Computed values

## ZnLiNaS2 in P3m1, No. 156
DFT-r2SCAN results
density ρ: 2.92 g/cm³
atomisation energy per atom: 3.26 eV per atom
experiment: ZnLiNaS2 (P-3m1): density = 2.885 g/cm³ (calculated from X-ray cell)

## Fe2PaY2 in C2/c, No. 15
DFT-r2SCAN results
density ρ: 7.97 g/cm³
atomisation energy per atom: 4.74 eV per atom
electronic density of states at the Fermi level N(EF): 0.778 per eV per atom

## ZrSc2MgN4 in P4/mmm, No. 123
DFT-r2SCAN results
density ρ: 4.74 g/cm³
formation energy with respect to competing phases: 60 meV atom⁻¹
atomisation energy per atom: 6.16 eV per atom
electronic density of states at the Fermi level N(EF): 0.19 per eV per atom

## Mo3W3Cs2Te6 in P-6, No. 174
r2SCAN+rVV10 results
density ρ: 7.58 g/cm³
formation energy with respect to competing phases: -2 meV atom⁻¹
atomisation energy per atom: 4.78 eV per atom

## CaCdFeTaO6 in R3
r2SCAN+U results
density ρ: 6.84 g/cm³
formation energy with respect to competing phases: 25 meV atom⁻¹

## CuK3O2 in P42/mnm, No. 136
r2SCAN+U results
density ρ: 2.82 g/cm³
formation energy with respect to competing phases: 13 meV atom⁻¹

## TiBO3 in C2/c
r2SCAN+U results
density ρ: 3.73 g/cm³

## TaCu3Te3Se in R3m, No. 160
DFT-r2SCAN results
density ρ: 6.76 g/cm³
formation energy with respect to competing phases: 2 meV atom⁻¹
atomisation energy per atom: 4.01 eV per atom

## LuCa2O2N in I4/mmm, No. 139
DFT-r2SCAN results
density ρ: 6.12 g/cm³
formation energy with respect to competing phases: 49 meV atom⁻¹
atomisation energy per atom: 5.95 eV per atom

## InCs6Sb3 in P21/m, No. 11
r2SCAN+rVV10 results
density ρ: 4.71 g/cm³
formation energy with respect to competing phases: -45 meV atom⁻¹
atomisation energy per atom: 2.21 eV per atom

## AgCuMg2Sb2 in I-4c2, No. 120
r2SCAN+rVV10 results
density ρ: 6.20 g/cm³
atomisation energy per atom: 3.01 eV per atom

## Y3C in Immm, No. 71
rev-vdW-DF2 results
density ρ: 4.63 g/cm³
formation energy with respect to competing phases: 57 meV atom⁻¹
electronic density of states at the Fermi level N(EF): 1.39 per eV per atom

## Cs2GeH3 in P3m1
DFT-r2SCAN results
density ρ: 2.33 g/cm³
formation energy with respect to competing phases: 96 meV atom⁻¹
atomisation energy per atom: 2.19 eV per atom
electronic density of states at the Fermi level N(EF): 0.28 per eV per atom

## TiB12 in Fm-3m, No. 225
DFT-r2SCAN results
density ρ: 2.98 g/cm³
atomisation energy per atom: 6.17 eV per atom
electronic density of states at the Fermi level N(EF): 0.132 per eV per atom

## Zn4NdGe in P-6m2, No. 187
DFT-r2SCAN results
density ρ: 7.37 g/cm³
electronic density of states at the Fermi level N(EF): 0.431 per eV per atom

## V2Ti2CrO8 in Pc, No. 7
r2SCAN+U results
density ρ: 4.73 g/cm³
formation energy with respect to competing phases: 37 meV atom⁻¹